- Al₇Au₃Gd [R3̄c, No. 167]: MACE-MPA-0 (machine-learned potential) ΔHf -0.52 eV atom⁻¹
- B2 TlMg: GGA-PBEsol ΔHf -0.10 eV atom⁻¹ [experiment: formation enthalpy = -12 kcal/mol (298 K)]
- Ti₄ZrN₅ [R3̄m, No. 166]: PET-OMAD-S (machine-learned potential) ΔHf -1.94 eV atom⁻¹
- CdSnSe2 [P4mm]: rev-vdW-DF2 ΔHf -0.25 eV atom⁻¹
- Zr₂BiLiO₆ [C2/m, No. 12]: DFT-LDA ΔHf -2.86 eV atom⁻¹
- NbMoS₃Se [Pm, No. 6]: GGA-PBEsol (remark: doubtful: it includes the strain energy of another functional's geometry) ΔHf -1.00 eV atom⁻¹
- BiCu₂Sb [P6̄m2, No. 187]: PET-OMAD-S (machine-learned potential) ΔHf 0.04 eV atom⁻¹
- CdMgSSe [R3m, No. 160]: GGA-PBEsol ΔHf -0.93 eV atom⁻¹
- Ni8Ge5Si3 [Pm]: GGA-PBE ΔHf -0.37 eV atom⁻¹
- NiPdGe [P6₃/mmc, No. 194]: SevenNet-l3i5 (machine-learned potential) ΔHf -0.38 eV atom⁻¹
- Mn₃Co₄Fe₇ [P4/mmm, No. 123]: GGA-PBE ΔHf 0.01 eV atom⁻¹
- Ca6BiSiN2 [Fm-3m]: DFT-LDA ΔHf -1.02 eV atom⁻¹
- HfTi₂PbS₆ [P4/mmm, No. 123]: GGA-PBE ΔHf -0.74 eV atom⁻¹
- LuHf [P6̄m2, No. 187]: GGA-PBEsol ΔHf -0.01 eV atom⁻¹
- YNbO4 [P-4m2]: SevenNet-0+D3(BJ) (machine-learned potential) ΔHf -2.97 eV atom⁻¹
- AlH3 [R-3c]: GGA-PBE ΔHf 0.00 eV atom⁻¹ [experiment: formation enthalpy = -11.4 kJ/mol (hexagonal, 298 K)]
- Pt₂GeSi [Pmn2₁, No. 31]: GGA-PBEsol ΔHf -0.61 eV atom⁻¹
- ZrAl₂BaO₆ [I4̄2m, No. 121]: DFT-LDA (remark: doubtful: it includes the strain energy of another functional's geometry) ΔHf -3.29 eV atom⁻¹
- Pb2MgS2Se [P3m1]: PET-OMAD-S (machine-learned potential) ΔHf -0.79 eV atom⁻¹
- willemite-II Si3N4 [I-43d]: GGA-PBEsol ΔHf -1.18 eV atom⁻¹ [experiment: Si3N4 (β, P63): formation enthalpy = -852 kJ/mol]
- In3AuSn [Cm]: DFT-LDA (remark: doubtful: it includes the strain energy of another functional's geometry) ΔHf -0.02 eV atom⁻¹
- AlScB₄ [Pmmm, No. 47]: GGA-PBE ΔHf -0.45 eV atom⁻¹
- PdNi₃ [P6₃/mmc, No. 194]: SCAN (remark: doubtful: it includes the strain energy of another functional's geometry) ΔHf 0.05 eV atom⁻¹
- Al₂Ga₄P₃N₃ [Pm, No. 6]: GGA-PBE (remark: doubtful: it includes the strain energy of another functional's geometry) ΔHf -0.46 eV atom⁻¹